Simulation summary

InPdZrLi [F-43m], temperature: 300
functional: DFT-r2SCAN
lattice thermal conductivity along [001] at 300 K obtained by solving the BTE with r2SCAN force constants: 9.94 W m⁻¹ K⁻¹

ZrSiO4 [I41/amd], temperature: 300
functional: DFT-r2SCAN
lattice thermal conductivity along [001] at 300 K obtained by solving the BTE with r2SCAN force constants: 24.15 W m⁻¹ K⁻¹
experimental value: thermal conductivity = 4.8 W/(m K) (zircon, along c, 298 K)

MoNbLiS4 [P2/m], temperature: 300
functional: r²SCAN+rVV10
lattice thermal conductivity along [001] at 300 K obtained by solving the BTE with r2SCAN force constants: 2.42 W m⁻¹ K⁻¹

RaGe2Te3Se2 [Fd-3m], temperature: 300
functional: r²SCAN+rVV10
lattice thermal conductivity along [001] at 300 K obtained by solving the BTE with r2SCAN force constants: 0.34 W m⁻¹ K⁻¹

NbAgCs2Te4 [P-1], temperature: 300
functional: r²SCAN+rVV10
lattice thermal conductivity along [001] at 300 K obtained by solving the BTE with r2SCAN force constants: 0.28 W m⁻¹ K⁻¹

ZnLi2GeS4 [I-4], temperature: 300
functional: DFT-r2SCAN
lattice thermal conductivity along [001] at 300 K obtained by solving the BTE with r2SCAN force constants: 12.78 W m⁻¹ K⁻¹